First-principles data

crystal	case	functional	remark	solute-induced increase in specific grain boundary resistance [fΩ m²]	area-normalized resistance [fΩ m²]	average electron reflection coefficient [%]	Landauer conductance per unit cross-sectional area [×10¹⁵ S/m²]
W solute at a symmetric Σ11 (332)/[1-10] tilt boundary in BCC Mo	solute in place of Mo, solute density per area 4.3 nm⁻²	r2SCAN + Landauer transport	this method missed its lab check on pure metals' clean boundaries; the solute hardly binds there; the solute's site lies off the boundary plane; may not be converged	0.017	0.932	52.8	0.5673
H at the (21-31) twin boundary in hcp Ru	interstitial, 1.07 solute atoms per nm²	r2SCAN + Landauer transport	this method missed its lab check on pure metals' clean boundaries; may not be converged	0.002	0.769	53.9	0.7004
interstitial H at the asymmetric 52.2° grain boundary (3 -4 0)/(2 -11 10) (Σ75) in fcc Cu	site ranked 107 of 151 from the most stable by a learned potential, 1.04 solute atoms per nm²	PBEsol + Landauer transport	the same calculation in r2SCAN missed its lab check on pure metals' clean boundaries; may depend on the cell's size	0.013	0.208	19.6	0.9404